Calculated properties

At the r2SCAN+rVV10 level, 1,2,4-triazole adsorbed on α-cristobalite SiO2(101) with 4.9 single silanols per nm² (coverage 0.61 per nm², intact) shows a shortest hydrogen bond donated by surface O-H groups, H···N distance of 1.77 Å, a largest-magnitude change in N-H bond length on adsorption (signed) of 0.013 Å, a largest-magnitude change in C-N bond length on adsorption (signed) of -0.012 Å and a largest adsorption-induced change in N-N bond length of 0.001 Å.